Calculated properties

W (space group Im-3m)
functional: SCAN
bulk modulus: 341 GPa
experiment: bulk modulus 300 GPa (single crystal, from elastic constants)

ordered Mg0.5Zn0.5O (space group #166)
functional: MACE-MPA-0+D3(BJ) (machine-learned potential)
bulk modulus: 170 GPa